First-principles data

With PBE, we obtain for Ta2Nb3CN4 (space group Cm) a density of states within about 0.2 eV of the Fermi level of 0.321 states/eV per atom.

With LDA+SOC, we obtain for ordered InAs0.5Sb0.5 (space group C222, No. 21) a density of states within about 0.2 eV of the Fermi level of 0.414 states/eV per atom and a mean Fermi velocity of 9.490 10⁵ m/s.

With PBEsol, we obtain for TaGaSi (space group P3_212, No. 153) a density of states within about 0.2 eV of the Fermi level of 0.390 states/eV per atom.

Calculations on TaCu (space group P4/mmm) with PBE yield a density of states within about 0.2 eV of the Fermi level of 0.905 states/eV per atom, a mean Fermi velocity of 4.899 10⁵ m/s, a shear modulus (Hill average) of 55.74 GPa, a Young's modulus (Hill average) of 151.3 GPa, an elastic constant C11 of 241.9 GPa and an elastic constant C12 of 158.0 GPa.

With PBEsol, we obtain for CdAl4 (space group R-3m, No. 166) (+1% uniaxial strain along [11-20]) (remark: doubtful) a density of states within about 0.2 eV of the Fermi level of 0.429 states/eV per atom.

With r2SCAN, we obtain for Sr2HfRuO6 (space group I4/m, No. 87) a density of states within about 0.2 eV of the Fermi level of 0.283 states/eV per atom, a spin polarisation near the Fermi level of -100 % and a largest spin moment on one atom of 1.453 μB.

Calculations on TaSi2C3 (space group P3m1, No. 156) with r2SCAN yield a density of states within about 0.2 eV of the Fermi level of 0.341 states/eV per atom.

Calculations on Ti (space group Fm-3m) with PBE yield a density of states within about 0.2 eV of the Fermi level of 1.727 states/eV per atom and a mean Fermi velocity of 3.377 10⁵ m/s.